First-principles data

Within PBE, orthorhombic PdGe (-0.75% uniaxial strain along [001]) is found to have a longest distance from Ge to its first shell of neighbours of 2.991 Å and a mean transverse strain of 0.300 %.
Within B3LYP, ZrSiO₄ (F4̄3m) is found to have a theoretical smallest direct gap of 6.647 eV.
4H-SiC (-3.6% biaxial strain in the (0001) plane) was studied in PET-OMAD-S (machine-learned potential), where its energy relative to the unstrained cell equals 51.27 meV/atom and its mean in-plane stress, positive in tension equals -23.47 GPa.
BiInC₃N₆ (R3c) was studied in r2SCAN, where its volume equals 15.8 Å³/atom.
Within rSCAN, B₂NP (P6̄m2) (at 3 GPa) is found to have a mean electron mass of 0.12 m_e.
VTi₃O₈ (C222) (-3% uniaxial strain along [100]) was studied in PBEsol+U (remark: doubtful), where its density of states within about 0.4 eV of the Fermi level equals 0.192 states/eV per atom and its spin polarisation near the Fermi level equals 99.96 %.
Within LDA, La2NiSiO6 (P4/mmm) is found to have a net moment of 0.05 μB/atom.
ZrPbO₃ (P4mm) was studied in r2SCAN, where its energy of formation equals -2.75 eV/atom.
ZrPtSi (F-43m) (-0.5% biaxial strain in the (001) plane) was studied in PBE, where its energy relative to the unstrained cell equals 0.689 meV/atom and its mean in-plane stress, positive in tension equals -1.039 GPa.
BiAg₂SbO₆ (R3) was studied in LDA (remark: doubtful: the average over energy may be far from the value at the Fermi level itself, and can even change the other way), where its density of states within about 0.2 eV of the Fermi level equals 0.168 states/eV per atom.
Ge₅SiN₈ (Pm) was studied in PBEsol, where its volume equals 12.0 Å³/atom.
Within LDA (VWN), Sn₂TaS₆ (P3̄m1) is found to have a density of states within about 0.2 eV of the Fermi level of 0.244 states/eV per atom.
Within MACE-MPA-0 (machine-learned potential), AlCuRhNi (F4̄3m) is found to have a bulk modulus of 165 GPa.
GeSi₇ (P4̄m2) (-2% biaxial strain in the (001) plane) was studied in GW (G0W0@PBE), where its theoretical smallest direct gap equals 1.239 eV.
Co₂PBr (P6̄m2) (-1.5% biaxial strain in the (0001) plane) was studied in PBEsol (remark: without LO-TO splitting), where its top optical phonon equals 439 cm-1.
Ni₃Sb (R3̄m) was studied in PBE, where its net moment equals 0.20 μB/atom.
Within GFN1-xTB (tight binding), 1T-TiSe₂ (P3̄m1) (at 3 GPa) (remark: doubtful: it relaxed to a cell whose proportions differ from the given one's by over 8%; without LO-TO splitting) is found to have a top optical phonon of 268 cm-1.
Within LDA, B₃N₂P (Imm2) (+0.8% uniaxial strain along [100]) (remark: doubtful) is found to have a hole mass (harmonic mean over directions) of 0.340 m_e.
Pt₈Ni₅Fe₃ (Amm2) was studied in PBEsol, where its volume equals 13.1 Å³/atom.
CrFeHgZn (P4mm) (at 8 GPa) was studied in PBE (remark: not the ground state), where its net moment equals 1.40 μB/atom.
Within MACE-MPA-0 (machine-learned potential), Ni₃Ir (Pmm2) is found to have an energy of formation of 0.03 eV/atom.
Within PBEsol, cubic TiBaO₃ (Pm3̄m) (+0.8% biaxial strain in the (001) plane) is found to have an energy relative to the unstrained cell of 1.532 meV/atom and a mean in-plane stress, positive in tension of 2.707 GPa.
ilmenite-type MnCoO₃ was studied in SCAN, where its net moment equals 0.00 μB/atom. Experimentally, it has a saturation moment per atom of 0.144 μB (ilmenite, extrapolated to 0 K and infinite field).
W₂O₅ (Pmmn) (on the lattice of Cr2O5) was studied in rev-vdW-DF2, where its theoretical band gap equals 0.29 eV.
Within optB86b-vdW, RbCuF3 (Pm-3m) is found to have a density of states within about 0.4 eV of the Fermi level of 0.352 states/eV per atom.
Within PBEsol, GeSiO₄ (Cmmm) (+1.5% biaxial strain in the (001) plane) is found to have a longest distance from Ge to its first shell of neighbours of 1.963 Å and a strain normal to the (001) plane of -0.812 %.
Within PET-OMat-S (machine-learned potential), cubic Cs₃Sb (-3% uniaxial strain along [110]) is found to have an energy relative to the unstrained cell of 0.404 meV/atom and a uniaxial stress, positive in tension of -0.211 GPa.
NiMoSi₂ (Pmn2₁) was studied in PBE, where its volume equals 12.8 Å³/atom.
Within MACE-MPA-0 (machine-learned potential), AgMo (Cmmm) is found to have a shear modulus (Hill average) of 45.67 GPa and a Young's modulus (Hill average) of 126.5 GPa.
AlScO₃ (Cm) (-1.6% uniaxial strain along [100]) was studied in SevenNet-l3i5 (machine-learned potential), where its energy relative to the unstrained cell equals 1.237 meV/atom and its uniaxial stress, positive in tension equals -2.216 GPa.
BaSr3F8 (Pm-3m) was studied in PBE (remark: doubtful), where its hole mass (harmonic mean over directions) equals 2.964 m_e.
Mo₃NbN₄ (P6̄m2) (+2% biaxial strain in the (10-10) plane) was studied in PBEsol, where its density of states within about 0.2 eV of the Fermi level equals 0.357 states/eV per atom, its energy relative to the unstrained cell equals 18.30 meV/atom and its mean in-plane stress, positive in tension equals 14.49 GPa.